Computed values

With transition-state theory on HSE06-D3(BJ)//r2SCAN+rVV10, we obtain for MoO2Cl2 adsorbed on a full inhibitor layer of aniline (bound by aniline → C6H6N* + H*; 1.4 per nm²) on dried a-SiO2 with strained, exposed Si sites and 1.4 free OH/nm² (slab cell with a surface area of 1.45 nm²) (remark: not checked against measurements; one patch of a glass that a learned potential made; the slab has a lower form; with estimated vibrations) an Arrhenius activation energy for molecular desorption (400 °C) of 0.74 eV, a log10[k_des,mol (s⁻¹)] at 250 °C of 11.2 and a log10[k_des,mol (s⁻¹)] at 400 °C of 12.8.